First-principles data

Formula & Symmetry & Case & Method & Magnetic moment [μB per atom] \\
\hline
Rb2MoWCl12 & R-3m & +4.5% (0001) biaxial strain & DFT (r2SCAN) & 0.12 \\
CrNi6Bi & P4/mmm & - & WC & 0.32 \\
Gd2MoO2 & I4/mmm & +1% [001] uniaxial strain & DFT (PBEsol) & 3.56 \\
copper(II) sulfate & C2/c & - & DFT (PBEsol) & 0.17 \\
ZnCuSn2O6 & R3 & - & DFT (PBEsol) & 0.10 \\
Ba2UMnS6 & Fm-3m & +1.5% [110] uniaxial strain & hybrid DFT (HSE06) & 0.50 \\
NpCu4Al8 & I4/mmm & - & hybrid DFT (HSE06) & 0.33 \\
FeNi6Zn & P4/mmm & - & DFT (r2SCAN) & 0.80 \\
MoCoPt2 & Pmm2 & ↑↓↑↓ spin order & DFT (r2SCAN) & 0.00 \\
CsTmO2 & R-3m & constrained to the RbTmO2 lattice & HSEsol & 0.50 \\
MnIn2S2Se2 & C2 & spins up-up-down & DFT (PBEsol) & 0.24 \\
Ir3Co4 & Immm & under an applied pressure of 3 GPa & DFT (LDA) & 0.36 \\